Calculated properties

HSE gives Li₂ThGeSeS₃ (space group No. 6) a heat of formation of -1.34 eV per atom.
r²SCAN gives Sb₄AlP₄As (space group No. 119) a heat of formation of 0.22 eV per atom.
r2SCAN+rVV10 predicts that W₂NiAl₃ (space group No. 166) has a heat of formation of -0.28 eV per atom.
AM05 predicts that Hf₂CSb (space group No. 194) has a heat of formation of -0.83 eV per atom.
GGA-PBEsol gives Ta₄V₄Al₃Sn (space group No. 10) a heat of formation of -0.13 eV per atom.
PET-OMat-S+D3(BJ) (machine-learned potential) gives In₂Al₂P₃As (space group No. 25) a heat of formation of -0.34 eV per atom.
PET-OMat-S (machine-learned potential) gives MgNi₂Si₂ (space group No. 139) a heat of formation of -0.40 eV per atom.
r2SCAN-L predicts that Cd4Hg4S7Se (space group P3m1) (remark: doubtful: it includes the strain energy of another functional's geometry) has a heat of formation of -0.46 eV per atom.
PET-MAD-S 1.6 (machine-learned potential) predicts that Ag2Cu2TiS4 (space group I-42m) has a heat of formation of -0.70 eV per atom.
r²SCAN predicts that Mg₂Hg₂S₃Se (space group No. 160) has a heat of formation of -0.92 eV per atom.
DFT-LDA predicts that Ga₄B₂PSb₅ (space group No. 156) has a heat of formation of 0.12 eV per atom.
DFT-LDA gives CsRb₃TeSe (space group No. 24) a heat of formation of -1.19 eV per atom.